First-principles data

Formula & System & Theory & Remark & Quadrupole coupling C_Q of ¹⁷O [MHz] \\
\hline
low-density amorphous InGaZnO$_4$ (5.24 g/cm³) & O atom (bonded to 2 In and 2 Zn; 3.32 Å from the defect) at interstitial H (charge -1; as a hydroxyl; nearest metals Zn at 2.5 Å, In at 2.7 Å, In at 2.7 Å, Zn at 3.1 Å and In at 3.3 Å) & HSE06 on r2SCAN geometries & such values missed their lab check; a learned potential made the glass; it may ionize in a larger cell; metals trap two of the electrons, and in HSE06 such forms are almost never as stable as charge +1; includes a lasting rearrangement of the glass & 4.17 \\